Compound & System & Theory & Remark & ΔEB(Zn 1s, initial state) with respect to the pristine-film Zn average [eV] & Initial-state Zn 1s core-level binding energy shift relative to the same atom in the defect-free structure [eV] \\
\hline
a-InGaZnO4 & Zn atom (bonded to 4 O; 3.93 Å from the defect) at an O vacancy (charge 0; the missing O was bonded to 1 Ga and 3 Zn; nearest metals Zn at 1.7 Å, Zn at 1.8 Å, Ga at 1.8 Å, Zn at 2.6 Å and In at 3.4 Å) & DFT-r2SCAN & not checked against measurements; a learned potential made the glass; with the core hole its sign may differ & -0.45 & -0.14 \\